thermal ALD of Ir on Ir(111) using Ir(C$_{2}$H$_{4}$)$_{2}$(acac) and N$_{2}$O (doses: 10 Pa for 2 s then 100 Pa for 10 s, with 5 s purges, acac: acetylacetonate) was studied in a mean-field microkinetic model on r2SCAN+rVV10//rev-vdW-DF2 (worse than guessing on published processes) (remark: this model missed its lab check; depends on steps whose barriers are unknown; the model has no sink for the precursor's carbon, so any that stays limits growth; no growth of Ir, with solid C favoured; that may be false, as this functional puts deposition too far uphill; not yet steady), where its net Ir growth per cycle (100 °C) equals 0.0059 atoms/nm².